Simulation summary

* Sr2Pd4SnAs3 (P-4m2): DFT-r2SCAN imaginary dielectric function ε_2 (interband only) at 3 eV 4.6, imaginary dielectric function ε_2 (interband only) at 5 eV 6.8
* Ni6Cu5Sb (P2/m): DFT-r2SCAN imaginary dielectric function ε_2 (interband only) at 0.5 eV 70, imaginary dielectric function ε_2 (interband only) at 0.75 eV 44, imaginary dielectric function ε_2 (interband only) at 1 eV 38, imaginary dielectric function ε_2 (interband only) at 1.25 eV 32, imaginary dielectric function ε_2 (interband only) at 1.5 eV 25, imaginary dielectric function ε_2 (interband only) at 2 eV 17
* Mg4IrAu2 (R-3m): DFT-r2SCAN imaginary dielectric function ε_2 (interband only) at 3 eV 9.0, imaginary dielectric function ε_2 (interband only) at 5 eV 4.4
* VCo5Ga2 (I4/mmm): DFT-r2SCAN imaginary dielectric function ε_2 (interband only) at 3 eV 18, imaginary dielectric function ε_2 (interband only) at 5 eV 7.3
* Sc5Au3 (P63/mcm): DFT-r2SCAN imaginary dielectric function ε_2 (interband only) at 3 eV 12, imaginary dielectric function ε_2 (interband only) at 5 eV 6.2
* RbNaAl2Si2 (P4mm): DFT-r2SCAN imaginary dielectric function ε_2 (interband only) at 0.5 eV 0.56, imaginary dielectric function ε_2 (interband only) at 0.75 eV 3.2, imaginary dielectric function ε_2 (interband only) at 1 eV 1.9, imaginary dielectric function ε_2 (interband only) at 1.25 eV 1.8, imaginary dielectric function ε_2 (interband only) at 1.5 eV 2.8, imaginary dielectric function ε_2 (interband only) at 2 eV 10
* AgNiF2 (R-3m): r2SCAN+U+rVV10 imaginary dielectric function ε_2 (interband only) at 0.5 eV 0.56, imaginary dielectric function ε_2 (interband only) at 0.75 eV 3.8, imaginary dielectric function ε_2 (interband only) at 1 eV 1.8, imaginary dielectric function ε_2 (interband only) at 1.25 eV 0.81, imaginary dielectric function ε_2 (interband only) at 1.5 eV 0.47, imaginary dielectric function ε_2 (interband only) at 2 eV 0.25
* Sc8P3OS3 (R-3m): DFT-r2SCAN imaginary dielectric function ε_2 (interband only) at 0.5 eV 48, imaginary dielectric function ε_2 (interband only) at 0.75 eV 40, imaginary dielectric function ε_2 (interband only) at 1 eV 22, imaginary dielectric function ε_2 (interband only) at 1.25 eV 15, imaginary dielectric function ε_2 (interband only) at 1.5 eV 9.2, imaginary dielectric function ε_2 (interband only) at 2 eV 6.1
* Mg3Pt (P63cm): DFT-r2SCAN imaginary dielectric function ε_2 (interband only) at 0.5 eV 74, imaginary dielectric function ε_2 (interband only) at 0.75 eV 42, imaginary dielectric function ε_2 (interband only) at 1 eV 33, imaginary dielectric function ε_2 (interband only) at 1.25 eV 21, imaginary dielectric function ε_2 (interband only) at 1.5 eV 13, imaginary dielectric function ε_2 (interband only) at 2 eV 15
* TaO2 (Pbca): DFT-r2SCAN imaginary dielectric function ε_2 (interband only) at 3 eV 5.6, imaginary dielectric function ε_2 (interband only) at 5 eV 2.5
* MgAuGa5 (P4/mmm): DFT-r2SCAN imaginary dielectric function ε_2 (interband only) at 0.5 eV 164, imaginary dielectric function ε_2 (interband only) at 0.75 eV 106, imaginary dielectric function ε_2 (interband only) at 1 eV 56, imaginary dielectric function ε_2 (interband only) at 1.25 eV 37, imaginary dielectric function ε_2 (interband only) at 1.5 eV 27, imaginary dielectric function ε_2 (interband only) at 2 eV 27
* BaAu10In2 (Fmmm): DFT-r2SCAN imaginary dielectric function ε_2 (interband only) at 0.5 eV 76, imaginary dielectric function ε_2 (interband only) at 0.75 eV 68, imaginary dielectric function ε_2 (interband only) at 1 eV 61, imaginary dielectric function ε_2 (interband only) at 1.25 eV 49, imaginary dielectric function ε_2 (interband only) at 1.5 eV 32, imaginary dielectric function ε_2 (interband only) at 2 eV 17
* BaSr2Zn2Si2 (R-3m): r2SCAN+rVV10 imaginary dielectric function ε_2 (interband only) at 3 eV 6.7, imaginary dielectric function ε_2 (interband only) at 5 eV 6.1
* RhSn2 (I4/mcm): DFT-r2SCAN imaginary dielectric function ε_2 (interband only) at 0.5 eV 49, imaginary dielectric function ε_2 (interband only) at 0.75 eV 34, imaginary dielectric function ε_2 (interband only) at 1 eV 27, imaginary dielectric function ε_2 (interband only) at 1.25 eV 25, imaginary dielectric function ε_2 (interband only) at 1.5 eV 26, imaginary dielectric function ε_2 (interband only) at 2 eV 21
* Pd2PtBi (P4/mmm): DFT-r2SCAN imaginary dielectric function ε_2 (interband only) at 3 eV 16, imaginary dielectric function ε_2 (interband only) at 5 eV 8.4
* ScNiRu2Ga4 (R-3m): DFT-r2SCAN imaginary dielectric function ε_2 (interband only) at 3 eV 10, imaginary dielectric function ε_2 (interband only) at 5 eV 7.8
* LaNiGeSi (Cmcm): DFT-r2SCAN imaginary dielectric function ε_2 (interband only) at 0.5 eV 30, imaginary dielectric function ε_2 (interband only) at 0.75 eV 21, imaginary dielectric function ε_2 (interband only) at 1 eV 19, imaginary dielectric function ε_2 (interband only) at 1.25 eV 19, imaginary dielectric function ε_2 (interband only) at 1.5 eV 19, imaginary dielectric function ε_2 (interband only) at 2 eV 17
* Mg2Ir2Si (P4/mbm): DFT-r2SCAN imaginary dielectric function ε_2 (interband only) at 0.5 eV 23, imaginary dielectric function ε_2 (interband only) at 0.75 eV 13, imaginary dielectric function ε_2 (interband only) at 1 eV 6.8, imaginary dielectric function ε_2 (interband only) at 1.25 eV 4.5, imaginary dielectric function ε_2 (interband only) at 1.5 eV 4.3, imaginary dielectric function ε_2 (interband only) at 2 eV 9.9
* Sc2MgMnC (P4/mmm): DFT-r2SCAN imaginary dielectric function ε_2 (interband only) at 0.5 eV 25, imaginary dielectric function ε_2 (interband only) at 0.75 eV 16, imaginary dielectric function ε_2 (interband only) at 1 eV 20, imaginary dielectric function ε_2 (interband only) at 1.25 eV 22, imaginary dielectric function ε_2 (interband only) at 1.5 eV 23, imaginary dielectric function ε_2 (interband only) at 2 eV 18
* Hf (R-3m): DFT-r2SCAN imaginary dielectric function ε_2 (interband only) at 0.5 eV 35, imaginary dielectric function ε_2 (interband only) at 0.75 eV 37, imaginary dielectric function ε_2 (interband only) at 1 eV 38, imaginary dielectric function ε_2 (interband only) at 1.25 eV 30, imaginary dielectric function ε_2 (interband only) at 1.5 eV 30, imaginary dielectric function ε_2 (interband only) at 2 eV 20
* Y3Pd3Ag2 (P63/mcm): DFT-r2SCAN imaginary dielectric function ε_2 (interband only) at 0.5 eV 63, imaginary dielectric function ε_2 (interband only) at 0.75 eV 66, imaginary dielectric function ε_2 (interband only) at 1 eV 49, imaginary dielectric function ε_2 (interband only) at 1.25 eV 28, imaginary dielectric function ε_2 (interband only) at 1.5 eV 19, imaginary dielectric function ε_2 (interband only) at 2 eV 10
* LaRhSb2 (P4/nmm): r2SCAN+rVV10 imaginary dielectric function ε_2 (interband only) at 3 eV 9.9, imaginary dielectric function ε_2 (interband only) at 5 eV 7.3
* LiRhPtGa (F-43m): DFT-r2SCAN imaginary dielectric function ε_2 (interband only) at 3 eV 11, imaginary dielectric function ε_2 (interband only) at 5 eV 6.0
* CsCl-type RhZn: DFT-r2SCAN imaginary dielectric function ε_2 (interband only) at 0.5 eV 23, imaginary dielectric function ε_2 (interband only) at 0.75 eV 15, imaginary dielectric function ε_2 (interband only) at 1 eV 11, imaginary dielectric function ε_2 (interband only) at 1.25 eV 8.3, imaginary dielectric function ε_2 (interband only) at 1.5 eV 7.3, imaginary dielectric function ε_2 (interband only) at 2 eV 9.4
* VCr3Mn4 (Pmmm): DFT-r2SCAN imaginary dielectric function ε_2 (interband only) at 3 eV 15, imaginary dielectric function ε_2 (interband only) at 5 eV 11
* LaAgIn (P-62m): DFT-r2SCAN imaginary dielectric function ε_2 (interband only) at 3 eV 11, imaginary dielectric function ε_2 (interband only) at 5 eV 5.4
* Ta5Tc3 (P4/mmm): DFT-r2SCAN imaginary dielectric function ε_2 (interband only) at 3 eV 28, imaginary dielectric function ε_2 (interband only) at 5 eV 16
* Ba2Pd5P (I4mm): DFT-r2SCAN imaginary dielectric function ε_2 (interband only) at 0.5 eV 15, imaginary dielectric function ε_2 (interband only) at 0.75 eV 16, imaginary dielectric function ε_2 (interband only) at 1 eV 9.9, imaginary dielectric function ε_2 (interband only) at 1.25 eV 10, imaginary dielectric function ε_2 (interband only) at 1.5 eV 14, imaginary dielectric function ε_2 (interband only) at 2 eV 15
* Sc2Pd3 (Cmcm): DFT-r2SCAN imaginary dielectric function ε_2 (interband only) at 0.5 eV 78, imaginary dielectric function ε_2 (interband only) at 0.75 eV 44, imaginary dielectric function ε_2 (interband only) at 1 eV 27, imaginary dielectric function ε_2 (interband only) at 1.25 eV 15, imaginary dielectric function ε_2 (interband only) at 1.5 eV 10, imaginary dielectric function ε_2 (interband only) at 2 eV 8.5
* Hf2Pt3Ag (P4mm): DFT-r2SCAN imaginary dielectric function ε_2 (interband only) at 3 eV 16, imaginary dielectric function ε_2 (interband only) at 5 eV 16
* ScZrPd14 (P4/mmm): DFT-r2SCAN imaginary dielectric function ε_2 (interband only) at 3 eV 15, imaginary dielectric function ε_2 (interband only) at 5 eV 6.4
* Ca5MgZn (P4/mmm): DFT-r2SCAN imaginary dielectric function ε_2 (interband only) at 0.5 eV 66, imaginary dielectric function ε_2 (interband only) at 0.75 eV 35, imaginary dielectric function ε_2 (interband only) at 1 eV 29, imaginary dielectric function ε_2 (interband only) at 1.25 eV 24, imaginary dielectric function ε_2 (interband only) at 1.5 eV 15, imaginary dielectric function ε_2 (interband only) at 2 eV 6.3